Computed values

1. LaCuW₂O₈ in P1̄, no. 2: DFT (r2SCAN) electrons per atom (filled shells, W 5d) 3.1, band centre from the valence band top (filled shells, W 5d) -6.14 eV, electrons per atom (filled shells, O 2p) 4.8, band centre from the valence band top (filled shells, O 2p) -4.55 eV